NbMoCSi (P3m1), P3m1 order with 57% unlike pairs; AM05 (remark: doubtful: it includes the strain energy of another functional's geometry); energy measured from that of the P3m1 ordering with an unlike-pair fraction of 14%: -1.622 meV/atom
ordered MoS$_{1.5}$Te$_{0.5}$ (#164), P3m1 chemical order, 5% hetero-pairs; DFT (LDA) (remark: doubtful: it includes the strain energy of another functional's geometry); energy measured from that of the P3m1 ordering with an unlike-pair fraction of 14%: 6.003 meV/atom